silver niobium oxide (AgNbO3) in #148 | r2SCAN meta-GGA | bulk modulus: 108 GPa
Al2OsRu2Ti in #164, (11-20) surface plane | r2SCAN meta-GGA (remark: on (11−20), next to Os, Ru and Ti) | energy of N2's fragments side by side in r2SCAN: -2.74 eV
CuHoIn in #189 | r2SCAN meta-GGA | density: 9.28 g/cm³ | energy above competing phases: -37 meV/atom | states at Fermi level: 0.35 per eV per atom
CuLaMgS3 in #63 | r2SCAN meta-GGA | density: 4.63 g/cm³ | energy above competing phases: 29 meV/atom | cohesive energy: 4.73 eV/atom
InMg4NO4 in #87 | HSE06 hybrid DFT | net magnetic moment: 0.00 μB per atom
MoTa5Te4 in #65 | r2SCAN meta-GGA | resistivity at 300 K: 51.3 μΩ cm
C5Mo3Zr2 in #187, ion: Cu, by: interstitial, directions: 1 | r2SCAN (on a learned potential's structures, which DFT didn't relax again where its forces were small, with any size correction from that potential's own relaxations) | migration barrier for interstitial Cu along the easiest path: 3.12 eV
F8NiTi in #44 | r2SCAN+rVV10 | volume: 11.3 Å³ per atom
AlBiO6PbTi in #83 | GGA-PBEsol | bulk modulus: 66 GPa
BaSiZn in #194 | r2SCAN meta-GGA | formation energy: -0.47 eV per atom
Ba2Ir in #194, (11-23) surface plane | r2SCAN+rVV10 (remark: perhaps lowered by a distortion) | surface energy: 0.28 J/m²
Hg5Mg8TiZn2 in #25 | r2SCAN meta-GGA | bulk modulus: 58 GPa
nickel(II) nitrate (Ni(NO3)2) in #2, (102) surface plane | r2SCAN+U+rVV10 | surface energy: 0.30 J/m²
NO2TaTi2 in #6 | r2SCAN meta-GGA | density: 8.42 g/cm³ | cohesive energy: 6.93 eV/atom | states at Fermi level: 0.101 per eV per atom
C49 hafnium digermanide, (010) surface plane | r2SCAN meta-GGA | work function: 4.28 eV
AlMnTi in #74, (211) surface plane | r2SCAN meta-GGA | surface energy: 1.77 J/m²
Bi3SbSe6 in #26 | HSE06 hybrid DFT | computed least direct gap: 1.37 eV
BaSc4SnSbTe4 in P2/m | r2SCAN meta-GGA | net magnetic moment: 0.00 μB per atom
InO3Si in #15 | r2SCAN meta-GGA | volume: 12.7 Å³ per atom
Mg6GeSe8 in Fm-3m | r2SCAN+rVV10 | computed band gap: 0.33 eV
As3In4KSe2 in #115 | r2SCAN+rVV10 | net magnetic moment: 0.00 μB per atom
Mg3Pd20Si6 in Fm-3m, (111) surface | r2SCAN meta-GGA (remark: on (111), with the saddle 0.02 eV below the gas) | barrier to splitting gaseous H2 in r2SCAN: 0 eV
Pd14Y5 in #12 | r2SCAN meta-GGA | volume: 17.9 Å³ per atom
CrMg2N4Zn in #121 | HSE06 hybrid DFT | computed band gap: 1.92 eV
AsOSSbSe in #14 | r2SCAN+D4 | volume: 23.5 Å³ per atom
Ag15Co15In2O38Sb2 in #143 | r2SCAN+U+rVV10 | barrier to sliding: 2.13 meV/Å²
Ba2BeN2O2Si in #5 | r2SCAN+rVV10 | bulk modulus: 106 GPa
germanium ditelluride (GeTe2) in #14 | r2SCAN+D4 | shear modulus: 9 GPa | Young's modulus: 21 GPa
Ca9La2O12 in P-3m1 | HSE06 hybrid DFT | volume: 15.3 Å³ per atom
SrBiAlTiO6 in R3 | r2SCAN meta-GGA | net magnetic moment: 0.00 μB per atom
BiCa4OP in #129, spin polarisation off | r2SCAN+rVV10 | computed band gap: 1.29 eV
O12Pb3Ti4 in #148 | GGA-PBEsol | volume: 13.6 Å³ per atom